{"compound": "clean Mo(110)", "system": "dicarbonyl(methylcyclopentadienyl)(nitrosyl)molybdenum adsorbed on a full inhibitor layer of butanethiol (bound by BuSH → C4H9S* + ½ H2; 5.9 per nm²), lateral cell area 1.54 nm², under 10 Pa of gas", "method": "transition-state theory on optB88-vdW//r2SCAN+rVV10", "remark": "not checked against measurements; with estimated vibrations", "log10 of the equilibrium site occupancy (fraction of sites) by the intact molecule at 250 °C, neglecting reactions": -9.2}
{"compound": "OH-terminated amorphous SiO₂ (4.1 OH nm⁻²)", "system": "(cyclopentadienyl)tris(dimethylamido)hafnium adsorbed on a full inhibitor layer of acetic acid (bound by AcOH + OH* → C2H3O2* + H2O; 3.4 per nm²), lateral cell area 1.45 nm², under 10 Pa of gas", "method": "transition-state theory on rev-vdW-DF2//r2SCAN+rVV10", "remark": "not checked against measurements; one patch of a glass that a learned potential made; the slab has a lower form; with estimated vibrations", "log10 of the equilibrium site occupancy (fraction of sites) by the intact molecule at 250 °C, neglecting reactions": -9.4}
{"compound": "clean Ru(0001)", "system": "tetrakis(tert-butoxo)hafnium adsorbed on a full inhibitor layer of acetic acid (bound by AcOH → C2H3O2* + ½ H2; 7.6 per nm²), lateral cell area 1.57 nm², under 10 Pa of gas", "method": "transition-state theory on optB88-vdW//r2SCAN+rVV10", "remark": "not checked against measurements; with estimated vibrations", "log10 of the equilibrium site occupancy (fraction of sites) by the intact molecule at 250 °C, neglecting reactions": -8.1}
{"compound": "OH-terminated amorphous Al₂O₃ (7.2 OH nm⁻²)", "system": "Mo(CO)6 adsorbed on a full inhibitor layer of 1,2,4-triazole (bound by triazole + OH* → C2H2N3* + H2O; 2.7 per nm²), lateral cell area 1.11 nm², under 10 Pa of gas", "method": "transition-state theory on ωB97M-V//r2SCAN+rVV10", "remark": "not checked against measurements; one patch of a glass that a learned potential made; the slab has a lower form; with estimated vibrations", "log10 of the equilibrium site occupancy (fraction of sites) by the intact molecule at 250 °C, neglecting reactions": -4.9}
{"compound": "bare W(110)", "system": "HfCl4 adsorbed on a full inhibitor layer of methanesulfonic acid (bound by MeSO3H → CH3SO3* + ½ H2; 6.1 per nm²), 1.48 nm² cell, gas at 10 Pa", "method": "transition-state theory on rev-vdW-DF2//r2SCAN+rVV10", "remark": "not checked against measurements; with estimated vibrations", "log10 of the equilibrium site occupancy (fraction of sites) by the intact molecule at 250 °C, neglecting reactions": -5.9}
{"compound": "a-Si₃N₄ surface bearing 4.3 NH₂ groups and 4.3 NH groups per nm²", "system": "MoO2Cl2 adsorbed on a full inhibitor layer of acetylacetone (enol) (bound by Hacac + NH2* → C5H7O2* + NH3; 3.4 per nm²), less one molecule per cell,, lateral cell area 1.16 nm², under 10 Pa of gas", "method": "transition-state theory on HSE06-D3(BJ)//r2SCAN+rVV10", "remark": "not checked against measurements; one patch of a glass that a learned potential made; the slab has a lower form; with estimated vibrations", "log10 of the equilibrium site occupancy (fraction of sites) by the intact molecule at 400 °C, neglecting reactions": -7.2}
{"compound": "hydroxylated monoclinic HfO2(-111), with 2.3 terminal OH and 2.3 bridging OH per nm²", "system": "aniline adsorbed, 1.31 nm² cell, gas at 10 Pa", "method": "transition-state theory on optB88-vdW//r2SCAN+rVV10", "remark": "not checked against measurements", "log10 of the equilibrium site occupancy (fraction of sites) by the intact molecule at 250 °C, neglecting reactions": 0.0}
{"compound": "bare Cu(111)", "system": "tetrakis(tert-butoxo)hafnium adsorbed on a full inhibitor layer of ethanol (bound by EtOH → C2H5O* + ½ H2; 4.7 per nm²), 1.48 nm² cell, gas at 10 Pa", "method": "transition-state theory on rev-vdW-DF2//r2SCAN+rVV10", "remark": "not checked against measurements; the inhibitors move aside, over an unknown barrier; with estimated vibrations", "log10 of the equilibrium site occupancy (fraction of sites) by the intact molecule at 250 °C, neglecting reactions": -10.9}
{"compound": "clean TiN(100)", "system": "MoOF4 adsorbed, lateral cell area 1.16 nm², under 10 Pa of gas", "method": "transition-state theory on r2SCAN+rVV10", "remark": "not checked against measurements", "log10 of the equilibrium site occupancy (fraction of sites) by the intact molecule at 250 °C, neglecting reactions": 0.0}